DFT results

r2SCAN+rVV10 predicts that C10H22MnN4O16P4 [P-1] (at 7.5 GPa) (remark: doubtful) has a mean electron mass of 7.85 electron masses.
r²SCAN gives Nb5Ag [Cmmm] (-0.8% uniaxial strain along [001]) a calculated band gap of 0.0 eV.
BEEF-vdW predicts that Ga2 Hg2 Sr1 [P4/nmm] (ε_biax = -1% in the (110) plane) (remark: doubtful) has a density of states within about 0.2 eV of the Fermi level of 0.353 states/eV per atom.
In the lab, unstrained Ni2 Np1 Si2 (ThCr2Si2 type, I4/mmm) shows a = 3.935, c = 9.466 Å. GGA-PBEsol gives Ni2 Np1 Si2 [I4/mmm] (ε_biax = +2.25% in the (110) plane) a lattice constant a of 3.871 Å, a mean distance to the nearest neighbour of 2.428 Å, a longest distance from Si to its first shell of neighbours of 2.429 Å and a strain normal to the (110) plane of -2.138 %.
HSE06 gives Ba3 Ge1 Te4 [P4/mmm] a volume of 40 Å³ per atom.
HSE06+D3 gives C₄H₆N₂Se₃ [P2₁/c] a mean distance from the Se site to its first shell of neighbours of 1.875 Å.
BEEF-vdW predicts that La2 O2 Sb1 [I4/mmm] has a density of states within about 0.2 eV of the Fermi level of 0.185 states/eV per atom.
r2SCAN+rVV10 predicts that Cs2 F4 Mn1 [I4/mmm] has a volume of 19 Å³ per atom.
In the lab, H1 K1 O3 Se1 (phase not stated) shows a formation enthalpy of -773.49 kJ/mol, or -1.3361 eV/atom (polycrystal, 298.15 K, solution calorimetry). SCAN predicts that H1 K1 O3 Se1 [P1̄] (remark: doubtful: it includes the strain energy of another functional's geometry) has an energy of formation of -1.4 eV per atom.
PET-MAD-S 1.6 (machine-learned potential) predicts that Ge1 O6 Si1 Sn1 [P1] has a volume of 15 Å³ per atom.
r²SCAN gives Cu2 Ga4 V1 Zr1 [P4mm] (uniaxial strain ε = -3% along [100]) a density of states within about 0.2 eV of the Fermi level of 0.522 states/eV per atom, an energy relative to the unstrained cell of 6.364 meV/atom and a uniaxial stress, positive in tension of -4.330 GPa.
HSE06 predicts that Mg1 Pd5 Sn1 [P4/mmm] has a calculated band gap of 0.0 eV.
GGA-PBEsol gives Cs4Rb4ZnHgBi4 [C2/m] a volume of 52 Å³ per atom.
PBEsol+DMFT predicts that SrNi2O6 [P-31m] (on the lattice of SrPt2O6) has a calculated band gap of 0.0 eV.
N12-SX predicts that Y2Hg2In [P4/mbm] has a calculated band gap of 0.0 eV.
GGA-PBEsol predicts that Cr1 Ti2 [I4/mmm] (+3% (001) biaxial strain, out-of-plane dimension fixed) has a density of states within about 0.2 eV of the Fermi level of 1.825 states/eV per atom, a mean Fermi velocity of 2.308 10⁵ m/s, an energy relative to the unstrained cell of 26.81 meV/atom and a mean in-plane stress, positive in tension of 9.143 GPa.